Calculated properties

Compound & Case & Functional & Remark & Activation enthalpy at 298 K (from separated reactants, singlet path) [kJ/mol] \\
\hline
the gas-phase reaction Hf(CH3O)(MeCp)2(CH3) + cyclo[NHSiH2NHSiH2] → Hf(NHSiH2NHSiH2(cyclo[C(CH3)CHCHCHCH]))(CH3O)(MeCp)(CH3) & second reactant: a molecular model of a silazane ring of two Si; surface modeled: silicon nitride & ωB97M-V//ωB97X-D3(BJ) & not checked against measurements; another of the model's groups binds in the highest saddle, which may lie too low; a structure keeps a stray imaginary mode; part of the path wasn't followed, so the barrier may be higher & 88.9 \\
gas-phase reaction SiH$_2$Cl$_2$ + CH$_3$C(O)OH → SiH$_2$ClOC(CH$_3$)(O) + HCl & - & r2SCAN-D4//ωB97X-D3(BJ) & the same calculation in ωB97M-V missed its lab check on activation energies & 39.3 \\
gas-phase protolysis Hf(N(CH3)2)3Cp + HCOOH → Hf(N(CH3)2)3(HCOO) + CpH & - & ωB97M-V//ωB97X-D3(BJ) & this method missed its lab check on activation energies; part of the path wasn't followed, so the barrier may be higher & 51.1 \\
the gas-phase protolysis Sn(CH3)2I2 + HI → Sn(CH3)I3 + CH4 & - & ωB97M-V//ωB97X-D3(BJ) & this method missed its lab check on activation energies & 117.6 \\